r²SCAN run on potassium gold bromide (KAuBr2) (P63/mmc) (remark: without LO-TO splitting) finished: maximum zone-center phonon frequency (no LO-TO splitting) = 251 cm^-1
EAM (force field) run on Mo-Co-Ag compound Mo2Co3Ag (P-6m2) (remark: without LO-TO splitting) finished: maximum zone-center phonon frequency (no LO-TO splitting) = 255 cm^-1
HSE06 run on Sc2N (R-3m) (remark: without LO-TO splitting) finished: maximum zone-center phonon frequency (no LO-TO splitting) = 480 cm^-1
HSE06+D3(BJ) run on Ag2Br6Te (R-3) (remark: without LO-TO splitting) finished: maximum zone-center phonon frequency (no LO-TO splitting) = 186 cm^-1
PBEsol run on Pd-Hf compound Pd5Hf (Cmmm), with the lattice vectors of Pd5Zn (remark: without LO-TO splitting) finished: maximum zone-center phonon frequency (no LO-TO splitting) = 240 cm^-1
PET-OMat-S (machine-learned potential) run on Zn-Ag-Zr-Bi compound ZnAg3Zr4Bi4 (I4mm), with the lattice vectors of Mg3ZnZr4Bi4 (remark: without LO-TO splitting) finished: maximum zone-center phonon frequency (no LO-TO splitting) = 198 cm^-1
HSE06 run on magnesium zirconium nitride (MgZr3N) (Pmmm), -2.4% (100) biaxial strain (remark: without LO-TO splitting) finished: maximum zone-center phonon frequency (no LO-TO splitting) = 646 cm^-1
r²SCAN run on barium magnesium telluride (Ba4MgTe5) (R-3m) (remark: without LO-TO splitting) finished: maximum zone-center phonon frequency (no LO-TO splitting) = 199 cm^-1